{"formula": "InGeI3", "sg": "Pna2_1, No. 33", "xc": "HSE06", "theoretical Eg^dir [eV]": 2.15}
{"formula": "4H-SiC, doped with 10^20 cm⁻³ Al, grown at 2175 °C with anion share 1", "xc": "VASP (PBEsol with hybrid band edges)", "log₁₀ of the hole density in cm⁻³": 17.61, "base-10 logarithm of the compensating charge per cubic centimeter": 17.43, "thermodynamic supersaturation [eV]": -0.262}